Computed values

Ag₂Ga₂SeTe₃ [No. 5]; r2SCAN+rVV10; density: 5.92 g/cm³; energy above competing phases: 9 meV/atom; cohesive energy: 3.17 eV/atom
osmium (Os) [No. 225]; r²SCAN; density: 22.45 g/cm³; energy above competing phases: 156 meV/atom; cohesive energy: 7.96 eV/atom; states at Fermi level: 0.75 per eV per atom; vs experiment: Os (P63/mmc): cohesive energy = 788.3 kJ/mol (enthalpy of atomisation); Os (hcp, P63/mmc): density = 22.48 g/cm³ (298 K)
Be₃Fe [No. 221]; r²SCAN; density: 4.03 g/cm³; energy above competing phases: 12 meV/atom; cohesive energy: 4.18 eV/atom; states at Fermi level: 0.19 per eV per atom
AgAlHg₂Se₄ [No. 121]; r2SCAN+rVV10; density: 6.66 g/cm³; energy above competing phases: 17 meV/atom; cohesive energy: 2.87 eV/atom
Li4CrSbO6 [C2]; r2SCAN+U; density: 4.50 g/cm³; energy above competing phases: -14 meV/atom
MoSi2-type PdTi₂; r2SCAN+rVV10; density: 7.09 g/cm³; energy above competing phases: -31 meV/atom; cohesive energy: 5.21 eV/atom; states at Fermi level: 0.57 per eV per atom
KNb₄O₆ [No. 123]; r²SCAN; density: 5.93 g/cm³; energy above competing phases: 0 meV/atom; cohesive energy: 6.45 eV/atom; states at Fermi level: 0.26 per eV per atom
perovskite AlCTi₃, NSP calculation; r²SCAN; density: 4.19 g/cm³; cohesive energy: 5.71 eV/atom; states at Fermi level: 0.527 per eV per atom